First-principles data

## francium indium telluride Fr5InTe4 (C2)
r²SCAN+rVV10 results
formation energy: -1.09 eV per atom

## intermetallic La3Au4 (R-3)
r2SCAN meta-GGA results
volume: 25.7 Å³ per atom